Calculated properties

Within r²SCAN, Er2RhIr [P4/mmm] is found to have a volume of 19.1 Å³/atom.
Within r²SCAN, BaZnBi2 [I4/mmm, #139] is found to have a net magnetic moment of 0.00 μB/atom.
Within r2SCAN+rVV10, Rb2UO4 [I4/mmm, #139] is found to have a calculated least direct gap of 2.19 eV.
Within r²SCAN, AgV3S6 [P31m, #157] (remark: the magnetic order is undecided) is found to have a largest atomic moment of 1.28 μB, a magnetisation of 0.23 T and a lead of parallel spins over the best other order of 0.0 meV per magnetic atom.
Within r2SCAN+U+rVV10, MoBr3 [P63/mcm, #193] is found to have a formation energy of -0.86 eV/atom. In experiments on MoBr3 (phase not stated), the formation enthalpy is -284 kJ/mol (298 K).
Ba3NiO4 [P4/mbm, #127] was studied in r2SCAN+U, where its calculated least direct gap equals 0.77 eV.
Within GGA-PBE, Ba2S3 [Immm] is found to have a formation energy of -1.57 eV/atom.
Sc4Ru3Cu4Zn7 [P4/mmm, #123] (without spin polarization) was studied in r²SCAN, where its calculated band gap equals 0.00 eV.